According to r2SCAN+U shifted to the HSE06 gap, Tl3CeBr6 in P21/c, No. 14 has an E_onset (direct absorption, α = 1/μm) of 5.40 eV, a calculated absorption edge offset above Eg of 1.06 eV, an E_onset (direct absorption, α = 10/μm) of 6.48 eV, a direct optical absorption coefficient α at λ = 589 nm of 0.00 per μm and an ideal PCE at 0.5 μm absorber thickness (direct transitions only) of 0.0 %.